With HISS, we obtain for near-interfacial Cl_i defect in an a-HfO2/a-In3GaZn2O8 stack (d = 0.3 Å into a-In3GaZn2O8 (interface 2), coordination 1 O + 1 Zn for charge +1 and 2 Hf + 1 Zn for charge -1) (remark: one site in one model; shallow levels aren't counted; includes a wider rearrangement of the stack; the defect moves or rebonds away from this site) a stable charge with the Fermi level at the VBM of amorphous In3GaZn2O8 of 1 e and a stable charge with the Fermi level at the CBM of amorphous In3GaZn2O8 of -1 e.
With r2SCAN ΔSCF on r2SCAN+rVV10 geometries, we obtain for a surface Zr atom (bonded to 6 O, and to C of the adsorbate; 1.6 Å below the adsorbate-free surface's top heavy atom) beside intact adsorbed CO on hydroxylated monoclinic ZrO2(-111) surface (4.5 bridging OH/nm²) (θ = 0.75 nm⁻²) (remark: its lab check passed, but had no case like this; less sure for a transition metal in a compound) a core-level Zr 3d5/2 binding-energy shift (relative to the substrate's own line) of -0.22 eV, an initial-state part of the Zr 3d5/2 shift (relative to the substrate's own line) of -0.34 eV and a final-state (screening) part of the Zr 3d5/2 shift (relative to the substrate's own line) of 0.12 eV.
Calculations on HCOOH* → HCOO* + H* on Pt(111) with RPBE//rev-vdW-DF2 (remark: not checked against measurements) yield a reaction energy (each species adsorbed separately) of 0.12 eV.
With DD-RSH-CAM, we obtain for an Al interstitial defect (Al_i) in Zn4SeS3 (P-43m, cubic) (ordered phase of the alloy) (remark: a lower state may be missing; the guest may have taken a host atom's site; this method missed its lab check) a transition level above valence band (+1/-1) of 3.35 eV and a transition level below conduction band (+1/-1) of 0.36 eV.
Calculations on an O atom (neighbours Ga at 1.85 Å (which has 4 O), Ga at 1.92 Å (4 O), Zn at 1.96 Å (4 O); 2.76 Å from the defect) at an O vacancy (charge 0; the missing O was bonded to 2 Ga and 1 Zn; nearest metals Zn at 1.5 Å, Ga at 1.9 Å, Ga at 2.4 Å, Zn at 3.2 Å and Zn at 3.4 Å) in amorphous oxide of Ga and Zn in the atomic ratio 1:2 with r2SCAN with half a core hole (remark: such values missed their lab check; a learned potential made the glass) yield a shift of the onset of the O K-edge absorption (relative to the same atom without the defect) of -0.36 eV and a shift of the centroid of the O K-edge absorption (relative to the same atom without the defect) of -0.27 eV.
Calculations on the reaction O-H* + Si2H6 → O-SiH3* + SiH4 (first ligand exchange) on amorphous InGaZnO4 surface with 6.9 OH groups per square nanometer (A_cell = 1.16 nm²) with transition-state theory on rev-vdW-DF2//r2SCAN+rVV10 (remark: r2SCAN+rVV10 missed its lab check on barriers; one patch of a glass that a learned potential made) yield a log10 of the rate of crossing the barrier in s⁻¹ (from the gas at 1 Torr, per free site, 100 °C) of -7.0, a log10 of the rate of crossing the barrier in s⁻¹ (from the gas at 1 Torr, per free site, 200 °C) of -5.3, a log10 of the rate of crossing the barrier in s⁻¹ (from the gas at 1 Torr, per free site, 300 °C) of -4.2, a log10 of the rate of crossing the barrier in s⁻¹ (from the gas at 1 Torr, per free site, 400 °C) of -3.4, a log10 of the rate constant of crossing the barrier in s⁻¹ (from the adsorbed state, 100 °C) of -1.8 and a log10 of the rate constant of crossing the barrier in s⁻¹ (from the adsorbed state, 200 °C) of 1.1.
With optB88-vdW//rev-vdW-DF2, we obtain for the reaction SiH3Cl* → SiH2Cl* + H* on Si-terminated MnP-type RhSi(011) (axes b < a < c) precovered with 8.8 Cl per nm² (1.58 nm² cell) (remark: the same calculation in rev-vdW-DF2 missed its lab check on clean surfaces' barriers; it binds differently on the clean surface) an energy of the transition state less that on the clean surface, both relative to the gas of 0.74 eV.
With DFT-r2SCAN, we obtain for polar orthorhombic Hf0.5Zr0.5O2 (space group 29) with cation-site Ba at 6.25% and compensating O vacancies on 3.12% of the O sublattice ((001) film, 0% biaxial strain, Hf15Zr15Ba2O62 SQS cell, homogeneous polarization switching via Pbcm with O crossing the cation planes) (remark: not checked against measurements) a switching barrier of 136.6 meV per formula unit, an energy of the reversed state relative to the start, with the dopants left in place of 0.2 meV per formula unit and a spontaneous polarization (half the charge switched along c) of 61.8 μC/cm².
Calculations on an O atom (bonded to 3 In and 1 Ga; 2.78 Å from the defect) at an O vacancy holding two H (charge 0; as two H on metals; the missing O was bonded to 2 In and 1 Ga; nearest metals Ga at 1.7 Å, In at 2.2 Å, In at 2.2 Å, In at 3.6 Å and Ga at 3.7 Å) in amorphous oxide of In and Ga in the atomic ratio 1:1 with HSE06 on r2SCAN geometries (remark: such values missed their lab check; a learned potential made the glass) yield a quadrupole coupling C_Q of ¹⁷O of -2.68 MHz.
Calculations on the gas-phase oxidative addition Ir(MeCp) + Cl2 → Ir(MeCp)Cl2 with ωB97X-D3(BJ) yield a Cl-Cl distance (broken bond, in the product) of 3.22 Å, a Cl-Cl Mayer bond order (broken bond, in the product) of 0.00, a Ir-Cl distance (new bond in the product) of 2.28 Å, a Ir-Cl Mayer bond order (new bond in the product) of 0.90 and a Hirshfeld charge on the Ir in the product of 0.23 e.
Calculations on Hg replacing Sn (HgSn) in rutile tin dioxide (charge +1, spin 1/2, about C2h symmetry, nucleus: O with 1 Hg at 2.05 Å and 2 Sn at 2.09 to 2.13 Å, 2.65 Å from the atom with the most spin, mean of 2 alike) with DD-PBE0 on HSE06 geometries yield an isotropic ¹⁷O hyperfine coupling a of -7.41 MHz, an axial ¹⁷O hyperfine coupling b (A∥ = a + 2b) of -8.00 MHz and a net spin on the atom (in its Voronoi cell) of 0.044 electrons.
Calculations on Be replacing B complexed with S replacing N (BeB–SN) in c-boron nitride (charge 0, atom: S with 3 B at 1.77 Å and 1 Be at 1.85 Å, part of the defect) with HSE06 ΔSCF on r2SCAN geometries (remark: such values missed their lab check, which had only other elements) yield a core-level S 2p binding-energy shift (relative to S on N's site at charge +1) of -1.47 eV.
With DFT-HSE06, we obtain for Hg on Hf's site in monoclinic HfO2 (P21/c) (charge -3, spin 1/2, about C1 symmetry, nucleus: O with 3 Hf at 2.09 to 2.14 Å, 2.59 Å from the atom with the most spin) (remark: this charge is never the stable one) an isotropic ¹⁷O hyperfine coupling a of -47.0 MHz, an axial ¹⁷O hyperfine coupling b (A∥ = a + 2b) of -5.63 MHz, a quadrupole coupling eQVzz/h of ¹⁷O of 1.80 MHz, a field-gradient asymmetry η of 0.45, a net spin on the atom (in its Voronoi cell) of 0.052 electrons and a net s spin on the atom (in its PAW sphere) of 0.005 electrons.
Calculations on wurtzite AlN carrying Ca on the cation sublattice at 2.08% site occupancy and O on the anion sublattice at 2.08% site occupancy (fully relaxed, one Al47CaN47O SQS, lowest unconstrained polarization switching pathway found for 48 f.u.) with r2SCAN+rVV10 yield a volume per cation site (at the transition state) of 21.35 Å³, a c/a ratio (at the transition state) of 1.612 and a calculated band gap (at the transition state) of 4.20 eV.
Calculations on the reaction N-H* + In(acac)3 → N-In(acac)2* + Hacac (first ligand exchange) on β-phase Si3N4(0001) at coverages of 6.0 NH2 nm⁻² and 6.0 NH nm⁻² (A_cell = 1.50 nm²) with HSE06-D3(BJ)//r2SCAN+rVV10 yield a calculated gap of the thin slab with its surface states (before the step) of 4.14 eV, a highest occupied level of the slab (before the step, relative to vacuum) of -4.87 eV, a lowest unoccupied level of the slab (before the step, relative to vacuum) of -0.73 eV, a calculated gap of the thin slab with its surface states (after the step, with any gaseous product gone) of 2.85 eV, a highest occupied level of the slab (after the step, with any gaseous product gone, relative to vacuum) of -4.41 eV and a lowest unoccupied level of the slab (after the step, with any gaseous product gone, relative to vacuum) of -1.56 eV.
Calculations on the reaction Si-O + H2S → Si-SH + H-O of one molecule with one Si-O bond in non-crystalline SiO2 with 1 mol of OH per 6 mol of Si (simulation cell Si36O75H6) (for the bond with the lowest-energy transition state found) with r2SCAN on r2SCAN+rVV10 geometries (remark: barely checked against measurements; the glass is a bond-switching model; probably about 0.2 eV too low, to judge by coupled cluster on molecules) yield an activation barrier (from the molecule's lowest state beside the bond) of 1.37 eV.
Calculations on an O vacancy in the near-interface region of amorphous Al2O3 on (001)-oriented bixbyite In2O3 (0.1 Å into the bixbyite In2O3 from interface 2, at a site bonded to 1 Al + 2 In) with DFT-HSE06 (remark: one site in one model; this method missed its lab check) yield an effective correlation energy U (charge +1) of -0.54 eV.
With r2SCAN ΔSCF, we obtain for an In atom (with a share of the trapped electrons; neighbours O at 2.15, 2.31, 2.32, 2.51, 2.55 and 2.65 Å; nearest metal In at 2.95 Å; 2.65 Å from the defect) at interstitial H (charge -1; as a hydroxyl; nearest metals Ga at 2.4 Å, Ga at 2.5 Å, Zn at 2.5 Å, In at 2.7 Å and In at 2.7 Å) in amorphous In-Ga-Zn-O (In:Ga:Zn = 3:2:1) (remark: not checked against measurements; a learned potential made the glass; it may ionize in a larger cell; metals trap two of the electrons, and in HSE06 such forms are almost never as stable as charge +1; without the cell's charged background, about 0.2 eV higher per unit of positive charge) a core-level In 3d binding-energy shift (relative to its element's mean in the defect-free film) of -0.46 eV.
Calculations on the reaction Ni(CH2CHCH2)(Cp)* → Ni(CH2CHCH)(Cp)* + H* on Al-terminated NiAl(100) with r2SCAN+rVV10//rev-vdW-DF2 (remark: the same calculation in rev-vdW-DF2 missed its lab check; the barrier may be too low, as DFT didn't follow the whole path) yield an activation barrier from the adsorbed reactant of 0.88 eV and an energy of the transition state relative to the gas-phase reactant of -3.00 eV.
With PBEsol ΔSCF on r2SCAN+rVV10 geometries, we obtain for a C atom (in C10H26MoN3O; bonded to N and 3 C; one of 2 alike) of the adsorbed product of the step O-Mo(NtBu)2(NMe2)* + H2O → O-Mo(NtBu)(NHtBu)(NMe2)(OH)* (earlier: Mo(NtBu)2(NMe2)2 binds at O-H and loses NMe2 as HNMe2) on OH-terminated α-cristobalite SiO2(101) bearing 4.9 single Si–OH groups per square nanometer (θ = 0.61 nm⁻²) (remark: not checked against measurements; the product may have lower forms) a core-level C 1s binding-energy shift (relative to C bonded to N and 3 C in gaseous Mo(NtBu)2(NMe2)2) of 0.65 eV.
Calculations on the reaction Ti(N(CH3)2)2Cl2(g) + 6 SiH3Cl(g) → TiSi2(s) + 4 SiH2Cl2(g) + 2 CH3NCH2(g) + 6 H2(g) with ωB97M(2) with measured sublimation enthalpies and rev-vdW-DF2's formation energy of the solid (remark: the same calculation in ωB97M-V missed its lab check) yield a reaction enthalpy at 298 K of 1.63 eV.
Calculations on the aqueous oxidation of the Ge-Ge bond of Ge(OH)F2-GeH3 (a cluster model of germanium) by peracetic acid (3 further explicit waters, etchant at 1 mol/L, multistep oxidation) with ωB97M-V/C-PCM//B3LYP-D4 (remark: this method missed its lab check; no saddle was found, so a constrained structure stands in for it) yield a Gibbs energy of the first transition state relative to the separated reactants (Ge-O forms and Ge-Ge breaks, 25 °C) of 52.7 kJ/mol.
With HSE06 ΔSCF on r2SCAN geometries, we obtain for an In atom (with a share of the trapped electrons; neighbours O at 2.12, 2.13, 2.14 and 2.24 Å; nearest metal Zn at 2.66 Å; 3.12 Å from the defect) at interstitial H (charge -1; as a hydroxyl; nearest metals In at 2.5 Å, In at 2.7 Å, In at 2.8 Å, In at 2.8 Å and In at 3.1 Å) in amorphous oxide of In and Zn in the atomic ratio 1:1 (remark: not checked against measurements; a learned potential made the glass; it may ionize in a larger cell; metals trap two of the electrons, and in HSE06 such forms are almost never as stable as charge +1; without the cell's charged background, about 0.2 eV higher per unit of positive charge) a core-level In 3d binding-energy shift (relative to its element's mean in the defect-free film) of -0.90 eV.
Calculations on Ru(CO)4* → Ru(CO)3* + CO* on NH-precovered Ru(0001) (7.9 NH/nm²) (slab cell with a surface area of 1.02 nm²) with harmonic transition-state theory on RPBE//rev-vdW-DF2 (remark: a ligand is bound by another atom than usual; the layer rearranges into a higher form than its reference, and a lower one may exist; may be too fast, as any rise to the separated fragments isn't counted) yield a log10 of the forward rate constant in s⁻¹ (200 °C) of 13.0, a log10 of the forward rate constant in s⁻¹ (300 °C) of 13.1 and a log10 of the forward rate constant in s⁻¹ (400 °C) of 13.1.
Calculations on a surface Zn atom (bonded to 3 O, and to O of the adsorbate; 1.2 Å below the adsorbate-free surface's top heavy atom) beside the adsorbed product of the step O-H* + Ti(OiPr)4 → O-Ti(OiPr)3* + iPrOH on hydroxylated wurtzite ZnO(0001), with 5.6 bridging OH per nm² (coverage 0.92 per nm²) with r2SCAN ΔSCF on r2SCAN+rVV10 geometries (remark: its lab check passed, but had no case like this; the slab has an unscreened polarization field; the product may have lower forms) yield a final-state (screening) part of the Zn 2p3/2 shift (relative to the substrate's own line) of 0.12 eV.
Calculations on Ga replacing P (GaP) in zinc blende indium phosphide (charge 0, spin 1, about C3v symmetry, nucleus: In with 4 P at 2.55 to 2.56 Å, 6.55 Å from the atom with the most spin, mean of 3 alike) with r2SCAN on HSE06 geometries (remark: the ground state is unsure; the isotropic part lacks core polarization; in a test radical the isotropic part was over 25% off the all-electron value) yield an isotropic ¹¹⁵In hyperfine coupling a of 11.7 MHz and an axial ¹¹⁵In hyperfine coupling b (A∥ = a + 2b) of 2.19 MHz.
Calculations on aqueous-phase Si–H scission by HF2⁻ in the Si(SiH3)3-H cluster model of Si (plus 6 explicit H2O, etchant conc. 1 M, proceeding associatively) with ωB97M-V/SMD//B3LYP-D4 (remark: this method missed its lab check) yield an electronic energy of the reactant complex relative to the separated reactants of -19.7 kJ/mol, an electronic energy of the first transition state relative to the separated reactants (Si-F forms) of 32.7 kJ/mol, an electronic energy of the intermediate relative to the separated reactants (adduct) of 24.4 kJ/mol, an electronic energy of the second transition state relative to the separated reactants (Si-H breaks and 2 H transfers) of 69.5 kJ/mol and an electronic energy of the product complex relative to the separated reactants of -56.7 kJ/mol.
With DFT-HSE06, we obtain for Au replacing Si (AuSi) in 4H-silicon carbide (4H polytype, charge -2, spin 1/2, on the hexagonal site of Si, about Cs symmetry, nucleus: Au with 4 C at 2.14 to 2.17 Å, part of the defect and with the most spin) a net spin on the atom (in its Voronoi cell) of 0.249 electrons, a net s spin on the atom (in its PAW sphere) of -0.005 electrons, a net p spin on the atom (in its PAW sphere) of 0.075 electrons and a net d spin on the atom (in its PAW sphere) of 0.154 electrons.
With harmonic transition-state theory on r2SCAN+rVV10//rev-vdW-DF2, we obtain for the splitting of surface-bound CH3CH(CH3)OH into surface-bound CH3C(CH3)OH and one hydrogen adatom on rhodium (111) precovered with methylcyclopentadienyl at an areal density of 1.9 nm⁻² (slab cell with a surface area of 1.57 nm²) (remark: the same calculation in rev-vdW-DF2 missed its lab check on clean surfaces' barriers; the slab's lower magnetic state isn't used; may be too fast, as any rise to the separated fragments isn't counted) a log10 of the forward rate constant in s⁻¹ (200 °C) of 6.1, a log10 of the forward rate constant in s⁻¹ (300 °C) of 7.3 and a log10 of the forward rate constant in s⁻¹ (400 °C) of 8.2.
Calculations on Mo replacing Ga (MoGa) in beta-gallium oxide (tetrahedral Ga site, charge state +1, 2 unpaired electrons, free-carrier scattering excluded, 1×10²⁰ cm⁻³ defects, direction-averaged) with r2SCAN + T-matrix and Boltzmann transport (remark: this method missed its lab check on dopants that give free carriers; the defect's scattering is probably a little low; leaves out scattering by the defect's spin or reorientation) yield a lattice thermal conductivity at 200 K of 19.1 W/(m K), a lattice thermal conductivity at 400 K of 10.1 W/(m K) and a lattice thermal conductivity at 600 K of 7.02 W/(m K).
With r2SCAN+rVV10, we obtain for the etch step (*Si)(*SiH)2SiBr + H2O(g) → (*Si)(*SiH)SiBr(OH) + *SiH2 (H2O breaking the Si-Si chain bond) on H-covered Si(110) with one adatom bound to each topmost Si (A_cell = 1.25 nm²) a zero-point correction to the activation barrier (from the adsorbed state) of -0.13 eV, a zero-point correction to the transition-state energy (relative to the separated reactants) of -0.09 eV, a zero-point correction to the adsorption energy before reaction of 0.04 eV and a zero-point correction to the reaction energy (from the separated reactants to the product) of 0.03 eV.
With ωB97X-D3(BJ), we obtain for the product complex (PC) for the ligand exchange HfI4(g) + GeH4(g) → HfHI3(g) + GeH3I(g) (spin singlet) a Hf-I distance (bond that the reaction breaks) of 2.98 Å, a Hf-I Mayer bond order (bond that the reaction breaks) of 0.44, a Ge-H distance (bond that the reaction breaks) of 2.93 Å, a Ge-H Mayer bond order (bond that the reaction breaks) of 0.02, a Hf-H distance (bond that the reaction forms) of 1.84 Å and a Hf-H Mayer bond order (bond that the reaction forms) of 0.94.